Computed values

formula & symmetry & functional & remark & highest-frequency Γ mode without LO–TO splitting [cm-1] \\
\hline
SnGe2SiS8 & P-4 & r2SCAN+D3(BJ)-ATM & without LO-TO splitting & 535 \\